Computed values

1. calcium monoaluminate (CaAl2O4) (P2_1/c): r2SCAN+U, scaled to measurement (remark: relaxed in a mixed state, so perhaps too high) energy of Mn²⁺'s emission from r2SCAN+U 2.17 eV
2. AgZnPO4 (P21/c): r2SCAN+U, scaled to measurement energy of Mn²⁺'s emission from r2SCAN+U 2.27 eV
3. Cd2CsCl5 (Cmcm): r2SCAN+U, scaled to measurement energy of Mn²⁺'s emission from r2SCAN+U 1.81 eV
4. Nb2CaO4 (Pbcm): r2SCAN+U, scaled to measurement energy of Mn²⁺'s emission from r2SCAN+U 1.90 eV
5. ZnHfN2 (Pna21): r2SCAN+U, scaled to measurement (remark: relaxed in a mixed state, so perhaps too high) energy of Mn²⁺'s emission from r2SCAN+U 2.28 eV
6. orthorhombic magnesium silicon nitride: r2SCAN+U, scaled to measurement (remark: relaxed in a mixed state, so perhaps too high) energy of Mn²⁺'s emission from r2SCAN+U 2.20 eV
7. calcium perrhenate (CaRe2O8) (P-3m1): r2SCAN+U, scaled to measurement energy of Mn²⁺'s emission from r2SCAN+U 1.80 eV
8. MgHfS3O12 (R3c): r2SCAN+U, scaled to measurement energy of Mn²⁺'s emission from r2SCAN+U 2.13 eV
9. ZnLi2SiS4 (I-4): r2SCAN+U, scaled to measurement energy of Mn²⁺'s emission from r2SCAN+U 2.02 eV
10. barium magnesium tetrafluoride (BaMgF4) (Cmcm): r2SCAN+U, scaled to measurement energy of Mn²⁺'s emission from r2SCAN+U 1.86 eV
11. CaZn2F6 (Pbcn), ion: Mn2+: r2SCAN+U, scaled to measurement energy of Mn²⁺'s emission from r2SCAN+U 2.253 eV
12. BiMg2O2(PO4) (Cmcm): r2SCAN+U, scaled to measurement energy of Mn²⁺'s emission from r2SCAN+U 1.63 eV